Sn replacing In, plus added H, near the interface of an amorphous HfO₂ layer on amorphous In₂O₃ (3.0 angstroms inside the In₂O₃ (amorphous) from interface 1) was studied in HSE06 (remark: one site in one model; shallow levels aren't counted; includes a wider rearrangement of the stack), where its thermodynamically stable charge state with EF at the valence band maximum of amorphous In₂O₃ equals 4 e and its stable charge state at the CBM of amorphous In₂O₃ equals 2 e.